Simulation summary

We ran r²SCAN on Ga<sub>7</sub>Pd<sub>2</sub>Y<sub>3</sub> (R-3m) and found that its crystallographic density D<sub>x</sub> is 7.307 g cm⁻³, its average nearest-neighbour interatomic distance is 2.727 Å, its cell parameter a is 5.431 Å, its unit-cell parameter c is 25.83 Å and its first-shell ⟨d⟩ at the Ga site is 2.697 Å.
When YScS (P4/nmm) is calculated with r²SCAN, the crystallographic density D<sub>x</sub> is 4.574 g cm⁻³, the average nearest-neighbour interatomic distance is 2.823 Å, the cell parameter a is 3.930 Å, the unit-cell parameter c is 7.803 Å and the ⟨d<sub>NN</sub>⟩ (S site, 9-fold coordination) is 2.863 Å.
When Ba2CdSeO6 (Fm-3m) is calculated with r²SCAN, the crystallographic density D<sub>x</sub> is 6.808 g cm⁻³, the average nearest-neighbour interatomic distance is 2.084 Å, the cell parameter a is 8.185 Å and the ⟨d<sub>NN</sub>⟩ (Cd site, 6-fold coordination) is 2.269 Å.
When C<sub>3</sub>SiZr<sub>8</sub> (R-3m) is calculated with r²SCAN, the crystallographic density D<sub>x</sub> is 5.791 g cm⁻³, the average nearest-neighbour interatomic distance is 2.324 Å, the cell parameter a is 6.740 Å, the unit-cell parameter c is 17.36 Å and the first-shell ⟨d⟩ at the Zr site is 2.311 Å.
We ran r²SCAN on Ta3CoPd2Ge3 (Amm2) and found that its crystallographic density D<sub>x</sub> is 12.58 g cm⁻³, its average nearest-neighbour interatomic distance is 2.482 Å, its cell parameter a is 3.776 Å, its lattice parameter b is 11.37 Å, its unit-cell parameter c is 6.347 Å and its first-shell ⟨d⟩ at the Ta site is 2.989 Å.
When As<sub>3</sub>PSe<sub>2</sub>Te<sub>4</sub> (Cm) is calculated with rVV10, the crystallographic density D<sub>x</sub> is 5.567 g cm⁻³, the average nearest-neighbour interatomic distance is 2.723 Å, the cell parameter a is 19.77 Å, the lattice parameter b is 4.014 Å, the unit-cell parameter c is 6.998 Å and the conventional unit cell angle β is 97.09 deg.
When AlCaGaSe<sub>3</sub>Te (P1) is calculated with PBEsol, the crystallographic density D<sub>x</sub> is 4.358 g cm⁻³, the average nearest-neighbour interatomic distance is 2.502 Å, the cell parameter a is 6.229 Å, the lattice parameter b is 6.345 Å, the unit-cell parameter c is 6.351 Å and the ⟨d<sub>NN</sub>⟩ (Ca site, 4-fold coordination) is 3.001 Å.
When AlCFe<sub>2</sub>Pd (P4/mmm) is calculated with PBEsol, the crystallographic density D<sub>x</sub> is 7.467 g cm⁻³, the average nearest-neighbour interatomic distance is 2.056 Å, the cell parameter a is 3.724 Å, the unit-cell parameter c is 4.123 Å and the ⟨d<sub>NN</sub>⟩ (Pd site, 2-fold coordination) is 2.061 Å.
We ran r²SCAN on CoF<sub>6</sub>K<sub>2</sub> (Fm-3m) and found that its crystallographic density D<sub>x</sub> is 3.122 g cm⁻³, its average nearest-neighbour interatomic distance is 2.076 Å, its cell parameter a is 8.114 Å and its ⟨d<sub>NN</sub>⟩ (K site, 12-fold coordination) is 2.875 Å.
We ran r2SCAN+D3(BJ) on Ga2SeS (R3m) and found that its crystallographic density D<sub>x</sub> is 4.536 g cm⁻³, its average nearest-neighbour interatomic distance is 2.392 Å, its cell parameter a is 3.667 Å, its unit-cell parameter c is 23.62 Å and its ⟨d<sub>NN</sub>⟩ (Ga site, 4-fold coordination) is 2.402 Å.
We ran r²SCAN on CGeSn (F222) and found that its crystallographic density D<sub>x</sub> is 6.093 g cm⁻³ and its average nearest-neighbour interatomic distance is 2.156 Å.
We ran HSE06 on Ag<sub>2</sub>O<sub>6</sub>TiW (R3) and found that its crystallographic density D<sub>x</sub> is 6.891 g cm⁻³, its average nearest-neighbour interatomic distance is 1.964 Å, its cell parameter a is 5.215 Å, its unit-cell parameter c is 16.68 Å and its ⟨d<sub>NN</sub>⟩ (Ti site, 6-fold coordination) is 1.975 Å.